With AM05, we obtain for AlHf2NbO8 in I-4m2 a volume of 11.9 Å³/atom.

Calculations on FeHfCa2O6 in Fm-3m with rMS-RPBEl yield a volume of 11.9 Å³/atom.

With PET-MAD-S 1.6 (machine-learned potential), we obtain for YLaO3 in Pm-3m a volume of 15.7 Å³/atom.

With r2SCAN, we obtain for SnCd2S3 in Immm a volume of 21.7 Å³/atom.